Computed values

We ran transition-state theory on r2SCAN+rVV10 on the etch step (*O)3Si(OH) + HF(g) + NH3(g) → (*O)3SiF + H2O(g) + NH3(g) (HF replacing OH, with NH3 as the proton's relay) on OH-terminated α-cristobalite SiO2(101) (4.9 single silanols/nm²) (1.63 nm² cell) (remark: this method missed its lab check on barriers; a higher saddle may lie on the way; other bonds change too; the products lie above the transition state; the saddle covers only a later part of the step) and found that its log10 of the surface reaction rate constant in s⁻¹ at 25 °C, from the adsorbed state is -4.7, its log10 of the surface reaction rate constant in s⁻¹ at 250 °C, from the adsorbed state is 3.3 and its log10 of the surface reaction rate constant in s⁻¹ at 600 °C, from the adsorbed state is 7.6.